Within TM, wurtzite-derived Mg<sub>2</sub>PN<sub>3</sub> (under biaxial strain of +2% in the (100) plane) is found to have an energy relative to the unstrained structure of 7.241 meV/atom and a mean biaxial stress (tension positive) of 5.592 GPa. Within HSE, MgSc<sub>3</sub>O (Pm-3m) is found to have an average DOS within approximately ±0.2 eV of the Fermi level of 0.426 states/eV per atom, a shear modulus (VRH average) of 70.33 GPa, a Young's modulus (Voigt–Reuss–Hill average) of 167.7 GPa, an elastic stiffness coefficient c<sub>11</sub> of 162.6 GPa, an elastic stiffness coefficient c<sub>12</sub> of 55.05 GPa and an elastic stiffness coefficient c<sub>44</sub> of 84.17 GPa. Within vdW-DF3-opt2, Ir<sub>3</sub>Ru (Cmmm) is found to have an average volume per atom of 14.1 Å³/atom. Within r²SCAN, Zn<sub>2</sub>Zr<sub>3</sub>Sc<sub>2</sub> (R3m) is found to have an E<sub>form</sub> of -0.19 eV per atom. Within HSE12s, NiRhCo<sub>2</sub>La<sub>2</sub> (C2/m) (remark: doubtful: it relaxed to a cell whose proportions differ from the given one's by over 8%) is found to have an average volume per atom of 19.4 Å³/atom. Within r2SCAN+D3(BJ), InGeO<sub>3</sub> (P-31m) is found to have a lattice parameter a of 5.305 Å, a c-axis length of 5.934 Å, a crystal density of 5.407 g cm⁻³ and a mean nearest-neighbour (NN) spacing of 1.859 Å. Within HSE, CdLiCsSe<sub>2</sub> (I-4m2) is found to have a calculated direct gap E<sub>g</sub>,dir of 2.639 eV. Within HSEsol, GaHg<sub>3</sub>Sr (I4mm) (+0.75% strain applied along the [100] axis) is found to have an average volume per atom of 24.5 Å³/atom. Within GGA-PBEsol, ordered Sc<sub>3</sub>Sn<sub>0.5</sub>Si<sub>0.5</sub>O (Fm-3m) is found to have an average volume per atom of 16.3 Å³/atom. PbTa<sub>2</sub> (I4/mmm) (under biaxial strain of -1.2% in the (110) plane) was studied in MACE-MPA-0 (machine-learned potential) (remark: without LO-TO splitting), where its highest Γ-point phonon frequency equals 147 cm^-1. Ta<sub>3</sub>B<sub>4</sub> (Immm) was studied in GGA-PBEsol, where its softest optical mode frequency at q = 0 (negative if unstable) equals 143.2 cm^-1. Within r2SCAN+D3(BJ), ordered In<sub>0.8</sub>Ga<sub>0.2</sub>As<sub>0.6</sub>Sb<sub>0.4</sub> (R3m) (at 6 GPa) is found to have an average volume per atom of 27.0 Å³/atom. Within r²SCAN, Sc3CoAl3Ge2 (P-62m) is found to have an E<sub>form</sub> of -0.78 eV per atom. Within GGA-PBEsol, ordered Si<sub>1.5</sub>Ge<sub>0.5</sub>N<sub>2</sub>O (P1) is found to have a highest phonon frequency at q = 0 for the cell used in the calculation of 1046 cm^-1 and a ΔH<sub>mix</sub> relative to Si<sub>2</sub>N<sub>2</sub>O (Cmc21) and Ge<sub>2</sub>N<sub>2</sub>O (Cmc21) of 1.738 meV/atom. Within MACE-MPA-0 (machine-learned potential), InRh<sub>2</sub>Ti (Fm-3m) (remark: without LO-TO splitting) is found to have a highest Γ-point phonon frequency of 192 cm^-1. Within HISS, Pd<sub>3</sub>Al (Pm-3m) is found to have a calculated energy gap of 0.00 eV.